Q: What does r2SCAN meta-GGA give for ordered WSi1.5Ge0.5 (Amm2) (+1.2% uniaxial strain along [100])?
A: The volume is 14.0 Å³ per atom.

Task: estimate the BEEF-vdW result for N2 Te1 U2 (I4/mmm) (+3.6% shear strain between [100] and [001]).
Answer: density of states within about 0.2 eV of the Fermi level 1.198 states/eV per atom, spin polarisation near the Fermi level 99.90 % and largest spin moment on one atom 1.952 μB

Task: estimate the DFT (PBEsol) result for Al6 Co8 Ge1 In1 (Fmmm).
Answer: energy of formation -0.45 eV per atom

Task: estimate the SOGGA result for Al2 B5 N4 P3 (R3m) (on the lattice of Al2B5N4As3).
Answer: density of states within about 0.4 eV of the Fermi level 0.126 states/eV per atom

Task: estimate the HSE06 hybrid DFT result for Nb2AlN (P63/mmc).
Answer: volume 13.7 Å³ per atom

Q: What does LAK give for Co4AuSn5 (P4/mmm)?
A: The net moment is 0.44 μB per atom.

Q: What does DFT (PBEsol) give for RuIrCo (P3m1) (at 8 GPa)?
A: The lattice constant a is 2.645 Å, the lattice constant c is 12.31 Å, the density is 15.68 g/cm³, the mean distance to the nearest neighbour is 2.533 Å, the shortest distance from Ru to its first shell of neighbours is 2.499 Å and the longest distance from Ru to its first shell of neighbours is 2.652 Å.

Task: estimate the r2SCAN meta-GGA result for Nb5 V2 (I4/mmm) (-1.2% biaxial strain in the (001) plane) (remark: doubtful: the average over energy may be far from the value at the Fermi level itself, and can even change the other way).
Answer: density of states within about 0.2 eV of the Fermi level 1.443 states/eV per atom

Task: estimate the MS0 result for Co2 In1 U1 (Fm-3m) (remark: doubtful).
Answer: theoretical band gap 0.00 eV

Q: What does GLLB-SC give for C4H8N2O4 (C2/m) (+1.2% shear strain between [100] and [010]) (remark: doubtful)?
A: The mean electron mass is 2.25 electron masses.

Q: What does DFT (PBEsol) give for Ti1 V3 W8 (P-4m2)?
A: The volume is 16.4 Å³ per atom.

Task: estimate the r2SCAN meta-GGA result for Hf2 S3 (C2/m).
Answer: lattice constant a 6.211 Å, lattice constant b 10.74 Å, lattice constant c 6.278 Å, density 7.610 g/cm³, mean distance to the nearest neighbour 2.513 Å and β of the conventional cell 109.2 °

Task: estimate the PET-OMat-S (machine-learned potential) result for Mo2NiCuAl6 (Amm2).
Answer: energy of formation -0.17 eV per atom

Q: What does r2SCAN meta-GGA give for Be1 N2 Si1 (Pca2_1)?
A: The lattice constant a is 4.983 Å, the lattice constant b is 5.884 Å, the lattice constant c is 4.678 Å, the density is 3.153 g/cm³, the mean distance to the nearest neighbour is 1.704 Å and the shortest distance from Be to another atom is 1.708 Å.
Measurements on Be1 N2 Si1 (wurtzite, P63mc) find a density of 3.24 g/cm³ (X-ray density).

Task: estimate the TPSS result for HfTaAl (P63/mmc).
Answer: density of states within about 0.2 eV of the Fermi level 0.370 states/eV per atom

Q: What does HSE06 hybrid DFT give for Er1 O1 Sn1 (P4/nmm)?
A: The density of states within about 0.2 eV of the Fermi level is 0.170 states/eV per atom, the spin polarisation near the Fermi level is -1.09 % and the largest spin moment on one atom is 2.972 μB.

Task: estimate the r2SCAN+D3(BJ) result for C11H6ClO3P (P-1) (at 4.5 GPa).
Answer: theoretical band gap 2.34 eV

Task: estimate the MS1 result for As4 Ge1 Mg1 Si1 Zn1 (I-4) (+2.4% uniaxial strain along [110]).
Answer: theoretical band gap 1.25 eV

Task: estimate the r2SCAN meta-GGA result for C1 Hf1 Nb1 Pb1 (P-3m1).
Answer: volume 17.3 Å³ per atom

Q: What does PET-OMat-S (machine-learned potential) give for Co1 Mn1 Rh1 Ta1 (I-4m2) (remark: doubtful: it relaxed to a cell whose proportions differ from the given one's by over 8%)?
A: The shear modulus (Hill average) is 56.89 GPa, the Young's modulus (Hill average) is 154.8 GPa, the highest zone-centre vibration of the computed cell is 235.1 cm⁻¹, the Poisson's ratio (Hill average) is 0.360, the longitudinal speed of sound in a polycrystal is 4.718 km/s and the transverse speed of sound in a polycrystal is 2.205 km/s.

Q: What does WC give for Co7Sn (Fm-3m)?
A: The spin polarisation near the Fermi level is -70.62 % and the largest spin moment on one atom is 1.776 μB.

Q: What does DFT (PBEsol) give for Be1 Pb1 Se4 Zn2 (P3m1)?
A: The volume is 23.9 Å³ per atom.

Task: estimate the HSE06 hybrid DFT result for Bi1 O6 P1 Sr2 (Cmc2_1).
Answer: theoretical band gap 4.43 eV

Task: estimate the SOGGA result for Li4FeN2 (Immm) (remark: doubtful: this method may have relaxed the cell to another structure than the given one).
Answer: density of states within about 0.2 eV of the Fermi level 0.506 states/eV per atom, spin polarisation near the Fermi level 4.29 % and largest spin moment on one atom 1.394 μB

Task: estimate the AM05+U result for Mg2ZrTiO6 (P4/mmm).
Answer: volume 12.5 Å³ per atom

Task: estimate the DFT (PBEsol) result for ThSi2-type YSi2 (+1% biaxial strain in the (110) plane, other dimensions held).
Answer: theoretical band gap 0.00 eV
Experiment gives unstrained YSi2 (phase not stated) a band gap of 0 eV (metallic, no gap).

Q: What does r2SCAN meta-GGA give for Mo1 Ta7 (I4/mmm) (+1.5% biaxial strain in the (001) plane) (remark: doubtful)?
A: The energy relative to the unstrained cell is 5.215 meV/atom.

Q: What does r2SCAN+D3(BJ) give for C4 S6 (P2_1/c) (at 1.5 GPa)?
A: The hole mass (harmonic mean over directions) is 1.588 m_e.

Task: estimate the r2SCAN meta-GGA result for Ni4 Sn4 Y3 (Immm).
Answer: energy of formation -0.58 eV per atom

Q: What does PBE0 give for wurtzite MgTe?
A: The theoretical smallest direct gap is 3.955 eV.
Experimentally, it has a band gap of 3.49 eV (β, wurtzite, direct).

Q: What does DFT (PBEsol) give for Cr1 Ni3 Pt4 (I4/mmm)?
A: The shear modulus (Hill average) is 113.2 GPa, the Young's modulus (Hill average) is 295.1 GPa, the elastic constant C11 is 372.2 GPa, the elastic constant C12 is 212.3 GPa, the elastic constant C13 is 192.3 GPa and the elastic constant C33 is 330.4 GPa.

Q: What does HSE06 hybrid DFT give for Hg1 Pb2 S5 Sn2 (Cm) (+0.5% biaxial strain in the (001) plane)?
A: The mean electron mass is 0.33 electron masses.